Computed values

Crystal; System; Functional; Remark; d_min(C-N) at the C solute [Å]; Bader charge of the C solute [e]
C at the Ru(0001)/TiN(001) coincidence interface; most favorable segregation site, 1 solute per 1.01 nm², supercell with 16:11 surface cells, rotation angle 4.3°, in-plane strains in TiN of 3.1% and -0.2%; DFT-r2SCAN; an idealized interface, with no sites tried inside the TiN; 1.36; -0.13